| formula | case | functional | average dynamical charge of Ba, Born (transverse) [e] | average dynamical charge of Hf, Born (transverse) [e] | average dynamical charge of O, Born (transverse) [e] |
|---|---|---|---|---|---|
| polar orthorhombic (Pca21) HfO2 with Ba on 3.12% of the cation sites and compensating vacancies on 1.56% of the O sites | (001) film at -1% biaxial strain, one quasi-random Hf31BaO63 cell | r2SCAN+rVV10 | 2.88 | 5.19 | -2.60 |